DFT results

PdIn6 in P4/mmm was studied in PBEsol, where its D(E) averaged from about 0.2 eV below to about 0.2 eV above E_F equals 0.457 states/eV per atom.
VPd6In in P4/mmm was studied in PBEsol, where its D(E) averaged from about 0.2 eV below to about 0.2 eV above E_F equals 0.548 states/eV per atom, its spin polarisation of the electronic states near the Fermi level equals 24.51 %, its Hill shear modulus equals 81.32 GPa, its E_Hill equals 214.0 GPa, its elastic tensor component C11 equals 271.7 GPa and its elastic tensor component C12 equals 159.7 GPa.
tetragonal LiIn3 in I4/mmm was studied in HISS, where its D(E) averaged from about 0.2 eV below to about 0.2 eV above E_F equals 0.328 states/eV per atom and its mean carrier speed at the Fermi energy equals 12.54 10⁵ m/s.
Within LDA, orthorhombic BaAgZn2Ga in Imm2 (at a pressure of 3 GPa) is found to have a D(E) averaged from about 0.2 eV below to about 0.2 eV above E_F of 0.482 states/eV per atom.